formula; case; functional; remark; E(-1/0) - E_VBM [eV]; E_CBM - E(-1/0) [eV]
baddeleyite-type HfO2; N-for-O substitution (NO), 3-fold Hf-coordinated O site, mean distance 2.08 Å, total magnetic moment 1 μB for q = 0 and 0 μB for q = -1, metastable configuration for q = -1; HSE06; one charge is never the lowest (negative U); 2.16; 3.56